We ran r2SCAN with HSE06 band edges on a strontium vacancy in MgSrP₃O₂N₅ (P2₁/c) and found that its PL band width W(300 K) for electron capture by the -1 state is 0.70 eV.

We ran r2SCAN with HSE06 band edges on oxygen incorporated on the fluorine sublattice in ZnMgSrF₆ (P3̄1c) (at the defect's most favorable μ limit) and found that its formation energy in the +1 charge state with the Fermi level at the valence band maximum is 0.68 eV, its formation energy in the 0 charge state with the Fermi level at the valence band maximum is 2.05 eV and its formation energy in the -1 charge state with the Fermi level at the valence band maximum is 6.00 eV.

When a random alloy of Lu0.5Gd1.5O3 (Ia-3) is calculated with r2SCAN meta-GGA, the cell volume per atom is 15.3 Å3/atom.

We ran r2SCAN meta-GGA on the (103) surface of CaCu2Al5 (Immm) (ending in Cu over 2 Al) and found that its surface energy γ is 1.06 J m-2.

We ran DD-RSH-CAM on Mg on In's site in InAl4Sb5 (Imm2) and found that its ε(0/1-) − Ev is 0.03 eV and its Ec − ε(0/1-) is 1.59 eV.

When bromine incorporated on the selenium sublattice in spinel Sc₂MgSe₄ (Fd3̄m) (at the defect's most favorable μ limit) is calculated with r2SCAN with HSE06 band edges, the formation energy ΔEf with the Fermi level at the center of the bandgap is -0.27 eV.

When O vacancy in K2Ge(IO3)6 (R-3) (site 18f at 0.06 0.54 0.12, in equilibrium with the phases into which the crystal would decompose) is calculated with r2SCAN with HSE06 band edges (remark: further charges may be stable), the formation energy ΔEf with the Fermi level at the center of the bandgap is 1.33 eV.

We ran r2SCAN meta-GGA on PtY₆Se₂S₃(100) surface (C2/m) (Y₂SeS termination above Y₂PtS) and found that its mean of the two principal surface stresses (tension positive) is 1.6 N/m.

We ran r2SCAN meta-GGA on the (101) surface of Mg2Ir2Ge (Immm) (ending in Ge over Mg and, on the other side, ending in Mg over 2 Ir) and found that its averaged surface energy E_surf is 1.49 J m-2 and its average tensile surface stress (τ11 + τ22)/2 is 1.5 N/m.

We ran r2SCAN with HSE06 band edges on magnesium incorporated on the scandium sublattice in double perovskite ScSr₂SbO₆ (P2₁/c) (at the defect's most favorable μ limit) and found that its formation energy ΔEf with the Fermi level at the center of the bandgap is -1.15 eV.

When germanium incorporated on the tin sublattice in MgAgAs-type SnNiHf (at the defect's most favorable μ limit) is calculated with r2SCAN with HSE06 band edges, the formation energy ΔEf with the Fermi level at the center of the bandgap is 0.22 eV.

We ran r2SCAN meta-GGA on the (100) surface of Hf2CuAu (P4mm) (ending in HfCu over HfAu and, on the other side, ending in HfAu over HfCu) and found that its averaged surface energy E_surf is 2.13 J m-2 and its average tensile surface stress (τ11 + τ22)/2 is 1.8 N/m.

When a substitutionally disordered alloy of W₀.₇₆₂Mo₀.₂₃₈Si₂ (I4/mmm) is calculated with r2SCAN meta-GGA, the cell volume per atom is 13.4 Å3/atom.

When SnSe₂(011̄8) surface (R3̄m) (Se (out of SnSe₂) termination above SnSe (out of SnSe₂) and SnSe₂, from the bulk band edges) is calculated with r2SCAN+rVV10, the CBM depth below vacuum is 5.99 eV. Experiment gives SnSe2 (P-3m1) an electron affinity of 5.18 eV (n-type).

When Zn₂Si₂SbAs₃(100) surface (C2) (a half layer of SbAs termination above ZnSi) is calculated with r2SCAN meta-GGA, the averaged surface energy E_surf is 0.85 J m-2, the empty surface state depth below EC is 0.46 eV and the average tensile surface stress (τ11 + τ22)/2 is 1.5 N/m.

We ran r2SCAN meta-GGA on Ni₄Sr₃Ge₄(100) surface (Immm) (Ni4Sr3Ge4 termination above Ni4Sr3Ge4) and found that its surface energy γ is 1.08 J m-2.

When Y₅Ge₃C(0001) surface (P6₃/mcm) (a half layer of Y₂C termination above Y₃Ge₃) is calculated with r2SCAN meta-GGA, the work function Φ is 2.48 eV.

We ran HSE06 hybrid DFT on ZnCd₂MgSe₄(110) surface (I4̄) (CdZnSe₂ termination above Se, from the bulk band edges) and found that its valence band maximum below the vacuum level is 6.55 eV.

We ran HSE06 hybrid DFT on fluorine incorporated on the oxygen sublattice paired with a hafnium vacancy in zircon-type HfSiO₄ (remark: F_O–v_Hf(-5) has rearranged away from the named sites; the host may rearrange around F_O–v_Hf(-5); F_O–v_Hf(-5) may not be converged; the host may rearrange around F_O(-1); v_Hf(-4) may not be converged) and found that its binding energy Eb (Fermi energy at the conduction band edge, > 0 is attractive) is -0.45 eV.

We ran r2SCAN with HSE06 band edges on a carbon vacancy in rhombohedral B₄C (at (0, 0, 0) on Wyckoff site 3a, growth optimized to form this defect) and found that its formation energy in the 0 charge state with the Fermi level at the valence band maximum is 0.12 eV, its formation energy in the -1 charge state with the Fermi level at the valence band maximum is 1.70 eV and its formation energy in the -2 charge state with the Fermi level at the valence band maximum is 4.28 eV.

We ran r2SCAN meta-GGA on the (0001) surface of YNi3Al9 (R32) (ending in half a plane of Al over 3 Al and 3 Ni) and found that its mean of the two principal surface stresses (tension positive) is -0.4 N/m.

We ran r2SCAN+rVV10 on Sn₄Se₃S(102) surface (Pm) (S termination above Se, from the bulk band edges) and found that its valence band maximum below the vacuum level is 5.15 eV.

We ran r2SCAN+rVV10 with HSE06 band edges on oxygen incorporated on the tellurium sublattice in zinc blende ZnTe (at the defect's most favorable μ limit) and found that its formation energy ΔEf with the Fermi level at the center of the bandgap is 1.78 eV.

We ran PBE0 on aluminum incorporated on the hafnium sublattice paired with silicon incorporated on the hafnium sublattice in monoclinic HfO₂ (P2₁/c) and found that its ε(0/1-) − Ev is 1.38 eV.

When the (02-3) surface of Ge7Si25 (P1) (ending in Ge5Si11 over Ge2Si14, from the bulk band edges) is calculated with r2SCAN meta-GGA, the CBM depth below vacuum is 4.29 eV.

When a copper vacancy in Cu₂Sr₄O₇ (P2₁/c) is calculated with r2SCAN with HSE06 band edges, the no. of unpaired electrons for defect charge +1 is 2, the no. of unpaired electrons for defect charge 0 is 1 and the no. of unpaired electrons for defect charge -1 is 0.00.

We ran r2SCAN with HSE06 band edges on bromine incorporated on the selenium sublattice in Pd₃Nb₂Se₈ (Pbam) (Wyck. 4h, x/a = 0.07, y/b = 0.38, z/c = 0.5) (remark: further charges may be stable) and found that its no. of unpaired electrons for defect charge +1 is 0.00 and its no. of unpaired electrons for defect charge 0 is 1.

When germanium on a lattice site paired with phosphorus on a lattice site in cubic diamond (C) is calculated with HSE06 hybrid DFT, the binding energy Eb ((Ge_C-P_C)¹⁺ formed from Ge_C⁰ + P_C¹⁺, > 0 is attractive) is -1.94 eV and the binding energy Eb ((Ge_C-P_C)⁰ formed from Ge_C⁰ + P_C⁰, > 0 is attractive) is -1.62 eV.

When Si on In's site next to interstitial H in CuAu-I ordered InGaAs2 (P-4m2) (an ordered alloy) is calculated with HSE06 hybrid DFT (remark: shallow levels aren't counted), the highest stable charge state q_max is 2 e and the minimum stable charge is 0 e.

When Li on Zn's site in Zn3InGaO6 (R3m) (site 3a at 0 0 0.12) is calculated with r2SCAN with HSE06 band edges, the no. of unpaired electrons for defect charge +1 is 0.00, the no. of unpaired electrons for defect charge 0 is 1 and the no. of unpaired electrons for defect charge -1 is 0.00.

We ran r2SCAN+rVV10 with HSE06 band edges on vanadium incorporated on the copper sublattice in AlHg₂CuSe₄ (I4̄) (at the defect's most favorable μ limit) (remark: further charges may be stable) and found that its formation energy in the +4 charge state with the Fermi level at the valence band maximum is 1.07 eV, its formation energy in the +2 charge state with the Fermi level at the valence band maximum is 0.26 eV and its formation energy in the +1 charge state with the Fermi level at the valence band maximum is 0.99 eV.

When Ga on N's site in ScGa7N8 (Cm) (site 2a at 0.69 0 0.0, in the growth that favours it most) is calculated with r2SCAN with HSE06 band edges (remark: further charges may be stable), the formation energy in the -2 charge state with the Fermi level at the valence band maximum is 10.58 eV.